Q: What does BEEF-vdW give for a (110) film of Ti2NbCo (about 8 Å thick (on the ordered crystal's own axes))?
A: The workfunction is 4.27 eV.

Q: What does GGA-PBEsol give for a (10-11) slab of Mg₂Ga (P6₃/mmc) (10.6 Å slab)?
A: The workfunction is 3.80 eV.

Q: What does HSE give for a (100) slab of Sr₂Zr₂Sb₂OF₂ (I4/mmm) (6.5 Å slab)?
A: The workfunction is 2.96 eV.

Q: What does r²SCAN give for a (100) slab of Hf₃Al₂ (P4₂/mnm) (11.2 Å slab)?
A: The workfunction is 3.81 eV.

Task: estimate the GGA-PBEsol result for N(Se) (site 4 of 5) in a sheet of Pt₄S₃Se₅ (with 6.67% nitrogen) (remark: doubtful).
Answer: workfunction 5.13 eV

Q: What does r²SCAN give for the (110) surface of Mg3Au2In (Pmc21) (11.9 Å film)?
A: The workfunction is 3.85 eV.

Task: estimate the r²SCAN result for the (110) surface of TaPd (P4/mmm) (5.9 Å film).
Answer: workfunction 4.34 eV

Task: estimate the HSE result for a (10-10) slab of Sc₂Pt₃Sn (P-3m1) (8.0 Å slab).
Answer: workfunction 4.01 eV

Q: What does r²SCAN give for a (100) slab of YScSb (P4/nmm) (8.6 Å slab)?
A: The workfunction is 3.52 eV.

In experiments on Cu3Ge (ε1 (orthorhombic), Pmmn), the work function is 4.47 eV (film, epitaxial on c-plane sapphire, twinned, average over surface, KPFM).
Q: What does GGA-PBEsol give for a (311) slab of Cu₃Ge (copper germanide) (Pm-3m) (4.4 Å slab)?
A: The workfunction is 4.57 eV.

Task: estimate the BEEF-vdW result for a sheet of HfSe5 (Cmcm) (1 layer).
Answer: workfunction 5.30 eV

Q: What does r²SCAN give for a (10-10) slab of ScAgGa (P-62m) (12.8 Å slab)?
A: The workfunction is 3.94 eV.

Q: What does r²SCAN give for a (100) slab of FeIr₂ (C2/m) (9.3 Å slab) (remark: not the ground state)?
A: The workfunction is 5.02 eV.

Q: What does MS-PBEl give for a (010) thin film of Pt₅In (parent-cubic {110} orientation, thickness of about 8 Å, with replacement of the outermost platinum by gold)?
A: The workfunction is 4.99 eV.

Q: What does r²SCAN give for a (11-20) slab of Ba₂Ga₃Si (P-6m2) (8.6 Å slab)?
A: The workfunction is 3.09 eV.

Q: What does GGA-PBEsol give for a (11-20) slab of NiAuIn₂ (P-3m1) (4.2 Å slab)?
A: The workfunction is 4.32 eV.

Q: What does HISS give for a (11-20) slab of HfZrCS (R3m) (6.7 Å slab)?
A: The workfunction is 3.48 eV.

Q: What does r²SCAN give for a (11-20) slab of Zr₄ZnGaC₂ (P-6m2) (6.6 Å slab)?
A: The workfunction is 2.94 eV.

Q: What does HSE12s give for the (100) surface of TaW5 (C2/m) (9.5 Å film)?
A: The workfunction is 4.05 eV.

Task: estimate the r²SCAN result for the (100) surface of BaCuSn3 (I4mm) (9.8 Å film).
Answer: workfunction 3.64 eV

Task: estimate the GGA-PBEsol result for a (0001) slab of TaCo₂Ni (R-3m) (18.5 Å slab).
Answer: workfunction 5.07 eV

Task: estimate the MS-PBEl result for a (001) slab of Ir₄InSe₈ (F-43m) (15.9 Å slab).
Answer: workfunction 5.05 eV

Q: What does r²SCAN give for the (0001) surface of Ni3Au2In2 (R-3m) (6.7 Å film)?
A: The workfunction is 4.59 eV.

Task: estimate the WC result for the (100) surface of AgCu2Al4 (I4mm) (6.9 Å film) (remark: doubtful: the cell's symmetry or starting geometry may have kept it from a lower structure).
Answer: workfunction 3.91 eV

Task: estimate the GGA-PBEsol result for a (110) thin film of Pd₃Te (~14 Å thick).
Answer: workfunction 4.61 eV

Q: What does GGA-PBEsol give for a (11-20) slab of Pd₃Ni₄ (R3m) (5.2 Å slab)?
A: The workfunction is 4.81 eV.

Q: What does HSE give for the (100) surface of LaRhSn3 (I4mm) (4.7 Å film)?
A: The workfunction is 4.30 eV.

Q: What does LDA give for a (010) slab of Ti₅V₃C₂N₂ (Cm) (3.4 Å slab)?
A: The workfunction is 3.17 eV.

Task: estimate the GGA-PBEsol result for a (100) slab of YRu₂Ge₂ (I4/mmm) (4.2 Å slab).
Answer: workfunction 4.47 eV

Q: What does HSE give for a (110) film of Sr5MgIn4 (about 9 Å thick, with Al for the outermost In)?
A: The workfunction is 3.14 eV.

Q: What does MGGAC give for a (311) slab of blue gold (AuIn₂) (9.9 Å slab)?
A: The workfunction is 4.49 eV.

Task: estimate the HSE result for a (10-10) thin film of Nb₆CN₂ (thickness t ≈ 9 Å (ordered-cell indices), W substitution at the outermost Nb sites).
Answer: workfunction 4.41 eV